DFT results

compound	symmetry	system	functional	remark	ionization energy [eV]
(100)-oriented CuSbSe surface	Pmn2₁, no. 31	slab thickness = 3.8 Å	r²SCAN	-	4.77
(010)-oriented LiSnBr₃ surface	P2₁/m, no. 11	slab thickness = 6.5 Å	optB88-vdW	-	6.19
HgHI	P1, no. 1	isolated sheet, number of layers: 1	HSEsol	-	6.62
RbSnInCl6	P312	(11-20) surface, 14.1 Å film	r²SCAN	-	7.00
(110)-oriented MgBeSe₂ surface	I4̄2d, no. 122	slab thickness = 8.0 Å	r²SCAN	-	6.35
(010)-oriented InAl₂N₃ surface	Cc, no. 9	slab thickness = 9.7 Å	r²SCAN+D3(BJ)	-	5.33
(110)-oriented SnTe₂ surface	Pa3̄, no. 205	slab thickness = 5.3 Å	PBEsol	-	4.79
(0001)-oriented CmCl₃ surface	P6₃/m, no. 176	slab thickness = 4.1 Å	HSE06	-	8.74
Ca2PtO4	Pbam	(100) surface, 8.6 Å film	vdW-DF-C09	-	3.91
(110)-oriented Rb₃RhH₆ surface	Fm3̄m, no. 225	slab thickness = 12.2 Å	optB86b-vdW	-	3.62
(010)-oriented Cd₂ZnSe₃ surface	Imm2, no. 44	slab thickness = 12.6 Å	r²SCAN+D3(BJ)-ATM	-	5.86
Pt5Se7Te3	Cm	sheet, 2 layers	r²SCAN	doubtful	5.24